Formula, Method, Remark, Adsorption energy relative to the free atom (negative = bound) [eV]
single Co adatom on Cu(111) with Au in a quarter of its top layer, r²SCAN+rVV10, this method missed its lab check on metal adatoms; the added element's arrangement is assumed, -3.131
a single Mg adatom on Al(100), PBEsol, the same calculation in r2SCAN+rVV10 missed its lab check on metal adatoms, -1.452
isolated Cr adatom on clean β-Si3N4(0001), PBEsol, "the same calculation in r2SCAN+rVV10 missed its lab check on metal adatoms; the adatom is metastable, as it's lower once it enters or rearranges the surface; it lies within the top layers, so is no ordinary adatom; functionals disagree on its spin; the surface is metastable, as it has a lower form", -4.418
isolated H adatom on Pd(111), RPBE, not checked against measurements; the slab's magnetism may be an artefact, -2.748
isolated In adatom on W(100), RPBE, the same calculation in r2SCAN+rVV10 missed its lab check on metal adatoms, -3.042
single Pt adatom on 3%-biaxially-tensile-strained monolayer MoS2, PBEsol, the same calculation in r2SCAN+rVV10 missed its lab check on metal adatoms, -3.819
isolated Pd adatom on Rh(111), r²SCAN+rVV10, this method missed its lab check on metal adatoms; the slab's magnetism may be an artefact, -3.708
single N adatom on clean InP(110), HSE06+D3(BJ)//r²SCAN+rVV10, "not checked against measurements; the adatom is metastable, as it's lower once it enters or rearranges the surface", -2.845
single C adatom on bare W-terminated WC(0001), RPBE, not checked against measurements, -6.846
a single C adatom on monolayer MoSe2, r²SCAN+rVV10, "not checked against measurements; the adatom is metastable, as it's lower once it enters or rearranges the surface", -3.872
Co adatom on pseudomorphic 2 ML Ta/Mo(110), RPBE, the same calculation in r2SCAN+rVV10 missed its lab check on metal adatoms; functionals disagree on its spin; the added element's arrangement is assumed, -4.248
lone In adatom on bare anatase TiO2(101), r²SCAN+rVV10, this method missed its lab check on metal adatoms, -2.567
a single S adatom on Pt(100), RPBE, not checked against measurements, -5.115
one Pb atom adsorbed on bare β-Mo2N-type tetragonal W2N(001), RPBE, "the same calculation in r2SCAN+rVV10 missed its lab check on metal adatoms; the surface is metastable, as it has a lower form", -3.434
isolated Mo adatom on Ag(111) under 3% biaxial compressive strain, RPBE, the same calculation in r2SCAN+rVV10 missed its lab check on metal adatoms, -1.338
isolated Mo adatom on Ti(0001) under 3% biaxial tensile strain, r²SCAN+rVV10, this method missed its lab check on metal adatoms; functionals disagree on its spin, -3.946
isolated Si adatom on Os(0001), RPBE, not checked against measurements, -5.198
isolated Re atom adsorbed on the basal plane of single-layer 1T-ZrS2, PBEsol, the same calculation in r2SCAN+rVV10 missed its lab check on metal adatoms, -5.670
single Mg adatom on clean TiN(100), RPBE, the same calculation in r2SCAN+rVV10 missed its lab check on metal adatoms; the program warned about an electronic state, -0.242
isolated Pt adatom on Ir(111) under 1.5% biaxial tensile strain, PBEsol, the same calculation in r2SCAN+rVV10 missed its lab check on metal adatoms, -5.434
one Al adatom on Si(111):F (one F on each surface Si), rev-vdW-DF2, the same calculation in r2SCAN+rVV10 missed its lab check on metal adatoms; an idealized termination, -1.783
Au₁/h-BN monolayer (single adatom), r²SCAN+rVV10, this method missed its lab check on metal adatoms, -0.540
single Sb atom adsorbed on monolayer MoTe2, r²SCAN+rVV10, not checked against measurements, -0.402
adsorbed In monomer on Ge(100)-(2×1) with one H at each end of every surface dimer, HSE06+D3(BJ)//r²SCAN+rVV10, the same calculation in r2SCAN+rVV10 missed its lab check on metal adatoms; may depend on the cell and k-mesh, -1.195